We ran PBEsol on CNi6Zn2 in #225 and found that its ΔE_f is -0.22 eV per atom.
When AlBiS2 in #13 is calculated with r2SCAN, the ΔE_f is -0.89 eV per atom.